First-principles data

formula	case	theory	remark	isotropic ⁷³Ge hyperfine coupling a [MHz]	axial ⁷³Ge hyperfine coupling b (A∥ = a + 2b) [MHz]
Ge-I	S_Ge–Si_Ge complex, at the measured lattice, charge +1, spin 1/2, about Cs symmetry, nucleus: Ge with 4 Ge at 2.44 to 2.45 Å, 6.09 Å from the atom with the most spin, mean of 2 alike	PBEsol on HSE06 geometries	the isotropic part lacks core polarization	-9.94	-0.88